alpha-Al2O3, complex formed by Ca incorporated on the Al sublattice and a H interstitial defect, charge state +1, C1 symmetry by RPBE at r2SCAN's lattice -> d(H–O) at the defect 1.004 Å, H...O separation between the hydrogen of the defect and the closest acceptor it points towards 1.707 Å